substitutional silver on an tantalum site in a-TaC, mean of the per-site values by r²SCAN (remark: not checked against measurements; a learned potential made the glass; some hops differ from the host atom's; some hops don't start from their lowest state; sites were chosen for an easy hop of the host's atom) => vacancy binding energy, Eb, with a neighbouring Ta vacancy (positive if attractive) 0.30 eV
substitutional tin on an tantalum site in a-Ta2N, mean of the per-site values by RPBE on r2SCAN geometries (remark: not checked against measurements; a learned potential made the glass; only 1 site gave a value; sites were chosen for an easy hop of the host's atom) => vacancy binding energy, Eb, with a neighbouring Ta vacancy (positive if attractive) 0.96 eV, migration energy for exchange with a neighbouring Ta vacancy 0.30 eV, difference in vacancy-mediated diffusion activation energy from Ta self-diffusion, taken as barrier difference less vacancy binding energy -1.38 eV
substitutional ruthenium on an tantalum site in a-Ta50Si20N30, mean of the per-site values by PBEsol on r2SCAN geometries (remark: not checked against measurements; a learned potential made the glass; sites were chosen for an easy hop of the host's atom) => vacancy binding energy, Eb, with a neighbouring Ta vacancy (positive if attractive) -0.16 eV, migration energy for exchange with a neighbouring Ta vacancy 1.39 eV, difference in vacancy-mediated diffusion activation energy from Ta self-diffusion, taken as barrier difference less vacancy binding energy -0.20 eV
substitutional zinc on an tantalum site in a-Ta4N5, mean of the per-site values by r²SCAN (remark: not checked against measurements; a learned potential made the glass; only 2 sites gave a value; sites were chosen for an easy hop of the host's atom) => vacancy binding energy, Eb, with a neighbouring Ta vacancy (positive if attractive) -0.10 eV
substitutional boron on an tantalum site in a-TaN, mean of the per-site values by r²SCAN (remark: not checked against measurements; a learned potential made the glass; some hops differ from the host atom's; some hops don't start from their lowest state; sites were chosen for an easy hop of the host's atom) => vacancy binding energy, Eb, with a neighbouring Ta vacancy (positive if attractive) 0.56 eV, difference in vacancy-mediated diffusion activation energy from Ta self-diffusion, taken as barrier difference less vacancy binding energy -0.49 eV
substitutional sodium on an tantalum site in a-TaN, mean of the per-site values by RPBE on r2SCAN geometries (remark: not checked against measurements; a learned potential made the glass; only 1 site gave a value; sites were chosen for an easy hop of the host's atom) => vacancy binding energy, Eb, with a neighbouring Ta vacancy (positive if attractive) -0.13 eV, migration energy for exchange with a neighbouring Ta vacancy 0.09 eV, difference in vacancy-mediated diffusion activation energy from Ta self-diffusion, taken as barrier difference less vacancy binding energy -0.88 eV
substitutional silver on an tantalum site in a-Ru37Ta37N26, mean of the per-site values by r²SCAN (remark: not checked against measurements; a learned potential made the glass; some hops differ from the host atom's; only 2 sites gave a value; sites were chosen for an easy hop of the host's atom) => vacancy binding energy, Eb, with a neighbouring Ta vacancy (positive if attractive) -0.39 eV, difference in vacancy-mediated diffusion activation energy from Ta self-diffusion, taken as barrier difference less vacancy binding energy -0.80 eV
Rh on Ta's site in amorphous Ta50Si20N30, mean over sites by RPBE on r2SCAN geometries (remark: not checked against measurements; a learned potential made the glass; sites were chosen for an easy hop of the host's atom) => vacancy binding energy, Eb, with a neighbouring Ta vacancy (positive if attractive) 0.07 eV, migration energy for exchange with a neighbouring Ta vacancy 0.92 eV, difference in vacancy-mediated diffusion activation energy from Ta self-diffusion, taken as barrier difference less vacancy binding energy -0.76 eV
substitutional titanium on an tantalum site in a-Ta50N32O18, mean of the per-site values by r²SCAN (remark: not checked against measurements; a learned potential made the glass; sites were chosen for an easy hop of the host's atom) => vacancy binding energy, Eb, with a neighbouring Ta vacancy (positive if attractive) 0.02 eV, migration energy for exchange with a neighbouring Ta vacancy 1.13 eV, difference in vacancy-mediated diffusion activation energy from Ta self-diffusion, taken as barrier difference less vacancy binding energy -0.38 eV
In on Ta's site in amorphous Ru50Ta50, mean over sites by PBEsol on r2SCAN geometries (remark: not checked against measurements; a learned potential made the glass; only 2 sites gave a value; sites were chosen for an easy hop of the host's atom) => vacancy binding energy, Eb, with a neighbouring Ta vacancy (positive if attractive) 0.19 eV, migration energy for exchange with a neighbouring Ta vacancy 0.25 eV
substitutional tungsten on an tantalum site in a-Ta50Si20N30, mean of the per-site values by RPBE on r2SCAN geometries (remark: not checked against measurements; a learned potential made the glass; sites were chosen for an easy hop of the host's atom) => vacancy binding energy, Eb, with a neighbouring Ta vacancy (positive if attractive) -0.16 eV
substitutional magnesium on an tantalum site in a-Ta2N, mean of the per-site values by r²SCAN (remark: not checked against measurements; a learned potential made the glass; sites were chosen for an easy hop of the host's atom) => vacancy binding energy, Eb, with a neighbouring Ta vacancy (positive if attractive) 0.44 eV